First-principles data

Q: What does GGA-PBEsol give for Ti2TaSi2 (space group P4/mbm)?
A: The E_f is -0.8 eV per atom.

Task: estimate the HSE06 result for ilmenite magnesium metastannate.
Answer: volumetric mass density 5.638 g/cm³, mean nearest-neighbour distance 2.034 Å, cell parameter a 5.258 Å, lattice constant c 14.10 Å and mean nearest-neighbour (NN) distance of magnesium for a coordination number of 6 2.127 Å
As measured, it has a = 5.25, c = 14.09 Å (ilmenite, X-ray diffraction).

Task: estimate the LDA result for S-site Sb (SbS) (next to 3 Cu and 1 Ge) in copper germanium sulfide (space group Imm2, #44) (1 in 15).
Answer: density of electronic states g(E) within roughly 0.4 eV on either side of the Fermi level 0.223 states/eV per atom

Task: estimate the rVV10 result for the neutral Rh vacancy (VRh) in BaRhAl6 (space group P4/mmm, #123) (32-atom cell).
Answer: density of electronic states g(E) within roughly 0.4 eV on either side of the Fermi level 0.368 states/eV per atom

Task: estimate the GGA-PBEsol result for CsNa2TaS4 (space group I-42m, #121).
Answer: low-frequency dielectric constant 8

Q: What does MACE-MPA-0 (machine-learned potential) give for a neutral S interstitial (S(i)) in Ge6SSe3Te2 (space group P1, #1) (36-atom cell, from the pure elements)?
A: The ΔEf is 1.0 eV.

Task: estimate the rVV10 result for the neutral Li interstitial (Li(i)) in CaSb2O4 (space group C2/m, #12) (28-atom cell).
Answer: total spin magnetic moment of the cell 1 μ_B and largest on-site spin moment 0.054 μ_B

Task: estimate the SevenNet-0 (machine-learned potential) result for neutral antisite Pb on the Sn sublattice (PbSn) in a sheet of PbSnSe2 (36-atom cell, from the pure elements) (remark: doubtful: it includes the strain energy of another functional's geometry).
Answer: ΔEf -0.2 eV

Q: What does MS-B86bl give for hafnium disilicide (space group P6222, #180) (remark: doubtful: it includes the strain energy of another functional's geometry)?
A: The E_f is -0.4 eV per atom.

Task: estimate the HSE06+D3(BJ) result for Ta2WMoS8 (space group P-6m2, #187) (remark: doubtful: it includes the strain energy of another functional's geometry).
Answer: E_f -1.1 eV per atom

Q: What does r²SCAN give for a (100)-oriented surface of orthorhombic yttrium indium oxide (11.6 Å film)?
A: The specific surface energy is 1.4 J/m².

Task: estimate the HSE06 result for MgHgZn2Te4 (space group I-4, #82).
Answer: E_f -0.6 eV per atom